Calculated properties

- monoclinic TiS$_{3}$ (P2$_{1}$/m): r2SCAN with spin–orbit coupling (remark: The undoped crystal's own electrons and holes change the coefficient by 10 μV/K or more up to 10¹⁹ per cm³ at 600 K and up to 10¹⁹ at 900 K, and the second set's often at heavier doping and lower temperature too. Those values hang on the gap, and on giving electrons and holes the same relaxation time. r2SCAN usually makes a gap too narrow. HSE06 gives these bands a gap of 1.08 eV) undoped Seebeck coefficient at room temperature in the density-of-states scattering model -31 uV/K, undoped Seebeck coefficient at 600 K in the density-of-states scattering model 38 uV/K, undoped Seebeck coefficient at 900 K in the density-of-states scattering model 34 uV/K
- tetragonal AlGaZnTe$_{4}$ (I$\bar{4}$): HSE06 with spin–orbit coupling Seebeck coefficient S of the undoped material at 900 K -60 uV/K